nitrogen substituting for oxygen in amorphous InGaZnO₄, O site, bond lengths before defect formation: 1.84 Å to Ga, 1.96 Å to Zn, 2.19 Å to In, ε_F at CBM, vs. ½N₂ and ½O₂ by HISS (remark: a learned potential made the glass; not checked against measurements, and a related check on crystals missed; a single hole may be bound too weakly; one site in one model) -> formation energy at charge 0 4.54 eV
(2×1)-reconstructed Si₀.₅Ge₀.₅(100) surface with each dimer atom capped by a single Cl, band of the Si-Cl stretch of Cl bonded to Si (mixed with the motion of the slab's own bonds; 4 modes per cell), simulation cell of 1.2 nm² by r2SCAN+rVV10 (remark: one random arrangement of the alloy) -> intensity-weighted average harmonic wavenumber 567 cm-1
SiBr₂N(CH₃)₂* → N(CH₃)₂* + SiBr₂* on TiSi(210) (Si-term., b < c < a) by harmonic transition-state theory on r2SCAN+rVV10//rev-vdW-DF2 (remark: the same calculation in rev-vdW-DF2 missed its lab check on barriers) -> log₁₀ of the forward rate constant k_f (s⁻¹) at 200 °C 2.9, log₁₀ of the forward rate constant k_f (s⁻¹) at 300 °C 4.5, log₁₀ of the forward rate constant k_f (s⁻¹) at 400 °C 5.7, log10 of the site-normalized backward rate constant in s⁻¹ at unit coverages, 300 °C 8.0
uncovered Ru(0001) compared with a SiOCH surrogate, methylated amorphous SiO₂ carrying 2.8 Si-bound CH₃ and 1.4 OH per nm², initial uptake of (1-ethyl-1,4-cyclohexadiene)(ethylbenzene)ruthenium after the inhibitor aniline (100 Pa; a full layer wherever it stays), under 10 Pa of precursor by transition-state theory on r2SCAN+rVV10 (no better than guessing on published processes) (remark: this method missed its lab check on sticking probabilities; first steps on ideal surfaces, not a film's selectivity; one patch of a glass that a learned potential made; the limits are for a further step that takes 1 s or no time; the slab may have a lower form; this approach missed its lab check on selectivity; uptake on Ru(0001) is rough; uptake on SiOCH is rough) -> lower limit of log_10[R_uptake(Ru(0001))/R_uptake(SiOCH)] at 150 °C 2.8, lower limit of log_10[R_uptake(Ru(0001))/R_uptake(SiOCH)] at 250 °C 2.7, lower limit of log_10[R_uptake(Ru(0001))/R_uptake(SiOCH)] at 350 °C 2.6, upper limit of log10(R_Ru(0001)/R_SiOCH) for uptake at 150 °C 4.8, upper limit of log10(R_Ru(0001)/R_SiOCH) for uptake at 250 °C 6.8, upper limit of log10(R_Ru(0001)/R_SiOCH) for uptake at 350 °C 7.4
a parallel bilayer of BN in Ab Bc stacking, under a vertical pressure of 0.5 GPa, sites lettered from the bottom, anions in capitals by DFT (LDA) (remark: not checked against measurements) -> E_v vs. top-surface vacuum level -5.974 eV, E_CBM w.r.t. the vacuum above the top surface -1.667 eV
a single Ir adatom on Ir(111) with Co in a quarter of its top layer by DFT-PBEsol (remark: the same calculation in r2SCAN+rVV10 missed its lab check on metal adatoms; the added element's arrangement is assumed) -> energy of adsorption from the free atom (negative for stable adsorption) -6.463 eV
amorphous In-Zn oxide (In:Zn = 1:3), Zn atom (bonded to 4 O; 2.64 Å from the defect) (the lower in shift of 2 such) at interstitial H (charge +1; as a hydroxyl; nearest metals Zn at 2.5 Å, Zn at 2.5 Å, Zn at 2.6 Å, Zn at 2.6 Å and Zn at 2.6 Å) by DFT-r2SCAN (remark: not checked against measurements; a learned potential made the glass; includes a lasting rearrangement of the glass; without the cell's charged background, about 0.2 eV higher per unit of positive charge; with the core hole its sign may differ) -> initial-state contribution to the Zn 1s binding energy shift from the average over Zn atoms in the defect-free film -0.34 eV, initial-state Zn 1s core-level shift (CLS) from the same atom's binding energy in the pristine structure -0.08 eV
wurtzite AlN (P63mc), Fe on Al's site, with the pure elements as reservoirs by rev-vdW-DF2 with HSE06 band edges (remark: not checked against measurements) -> defect formation energy at mid-gap 4.00 eV, energetically most favorable charge state, Fermi level halfway between VBM and CBM 0.00 e
RuAl intermetallic (Pm3̄m), substitutional Zr on the Ru sublattice at an anti-phase boundary on (110), 1/2[11̄1] translation, with the structure then moved off ideal parallel to the fault plane by PBEsol on r2SCAN geometries (remark: not checked against measurements) -> E_seg at the site nearest the fault plane, negative for binding 0.023 eV, segregation energy at the lowest-energy site near the fault (negative = bound) -0.036 eV
cleavage of fluorine from surface-bound Al(CH₃)₃F, with Al(CH₃)₃ and F both staying adsorbed, on Al₃Ta(110) terminated by aluminum by harmonic transition-state theory on optB88-vdW//rev-vdW-DF2 (remark: the same calculation in rev-vdW-DF2 missed its lab check on barriers; only an estimate, as no saddle converged) -> log₁₀ of the forward rate constant k_f (s⁻¹) at 200 °C 5.5, log₁₀ of the forward rate constant k_f (s⁻¹) at 300 °C 6.8, log₁₀ of the forward rate constant k_f (s⁻¹) at 400 °C 7.7, log10 of the site-normalized backward rate constant in s⁻¹ at unit coverages, 300 °C 9.6
zinc-blende SiC, point defect V_C, 3C polytype, charge +1, spin 1/2, about Cs symmetry, nucleus: Si with 4 C at 1.88 to 1.89 Å, 3.03 Å from the atom with the most spin, mean of 4 alike by DD-PBE0 on HSE06 geometries (remark: the isotropic part lacks core polarization) -> ²⁹Si isotropic hyperfine coupling constant -10.4 MHz, anisotropic part b of the silicon-29 hyperfine interaction (where A∥ = a + 2b) -1.32 MHz
fluorinated Y₂O₃(111) surface of the bixbyite phase at a F coverage of 3.1 nm⁻², ligand transfer F* + SiCl2(CH3)2 → Cl* + SiFCl(CH3)2, which hands Cl to a top Y atom (originally bonded to 3 O and 3 F), cell area 1.94 nm² by RPBE//r2SCAN+rVV10 (remark: r2SCAN+rVV10 missed its lab check on barriers) -> energy barrier from the adsorbed state 1.48 eV, apparent activation barrier relative to the separated reactants 1.51 eV, reverse activation energy from the adsorbed products 1.64 eV, overall barrier including desorption (largest rise from any state to a later one) 1.51 eV
Ni(CH₂CHCH₂)₂ on δ-Ni₂Si(100), Ni-terminated, in the b < a < c axis setting by r2SCAN+rVV10//rev-vdW-DF2 (remark: the same calculation in rev-vdW-DF2 missed its lab check on binding energies) -> adsorption free energy in the harmonic approximation at 200 °C and 10 Pa -1.83 eV, adsorption free energy in the harmonic approximation at 300 °C and 10 Pa -1.55 eV, adsorption free energy in the harmonic approximation at 400 °C and 10 Pa -1.26 eV
hydroxylated monoclinic ZrO₂ (1̄11) facet with 4.5 μ-OH groups per nm², surface O atom (bonded to H and Zr, and to Cl of the adsorbate; 0.8 Å above the adsorbate-free surface's top heavy atom) beside reacted ClF3 (split into ClF (on O) and 2 × F (on Zr)), coverage = 0.75/nm2 by PBEsol ΔSCF on r2SCAN+rVV10 geometries (remark: its lab check passed, but had no case like this; other products may be lower; less sure, as electrons probably drifted into a level that the hole pulls down) -> O 1s XPS binding energy referred to the vacuum level of the surface before adsorption and calibrated to a single measured peak 538.30 eV, ΔE_B(O 1s) relative to the substrate line 3.47 eV
gaseous ZnMe(NEt2)⁺, doublet, cation of: (diethylamido)(methyl)zinc by ωB97X-D3(BJ) -> center–ligand internuclear distance R(Zn–C) 1.914 Å, internuclear separation R(Zn–N) 1.951 Å, carbon–zinc–nitrogen angle 180 degrees
fluorinated α-Al₂O₃(0001) with 10.2 F/nm², reaction AlH* + F* + SiH4(g) → AlH2* + SiH3F(g) at a top Al atom (originally bonded to 3 F and 3 O), 1.37 nm² cell of a rebuilt version of the surface by RPBE//r2SCAN+rVV10 (remark: not checked against measurements; a state may be metastable; the starting site has a lower form; the surface has many rebuilt forms, and lower ones may exist) -> reaction energy of the ligand's uptake 1.12 eV